Computed values

DFT-r2SCAN predicts that SrP3 [C2/m] has an energy of formation of -0.78 eV/atom.
r2SCAN+U gives TiCuO3 [P-1] an energy of formation of -2.26 eV/atom.
r2SCAN+rVV10 gives AgCs2H2I2F3 [C2] an energy of formation of -1.74 eV/atom.
DFT-r2SCAN predicts that VGaO4 [I-4] has an energy of formation of -2.29 eV/atom.
DFT-r2SCAN gives MgSe [Cmmm] an energy of formation of -1.42 eV/atom. Experimentally, MgSe (NaCl type (B1), Fm-3m) has a formation enthalpy of -272 kJ/mol (298 K).
DFT-r2SCAN gives Ni4DySi [Cmmm] an energy of formation of -0.61 eV/atom.
DFT-r2SCAN predicts that MgPb2CaO6 [R3] has an energy of formation of -1.84 eV/atom.
DFT-r2SCAN predicts that Co2Ge3 [P-3m1] has an energy of formation of 0.06 eV/atom.
DFT-r2SCAN predicts that TiB31CN31 [R3m] has an energy of formation of -1.20 eV/atom.
DFT-r2SCAN predicts that GaBi2TlLi8O12 [P2] has an energy of formation of -1.67 eV/atom.
r2SCAN+U gives CuRbCs2F6 [Fm-3m] an energy of formation of -2.56 eV/atom.
DFT-r2SCAN gives SnCd4Ge3N8 [P1] an energy of formation of -0.04 eV/atom.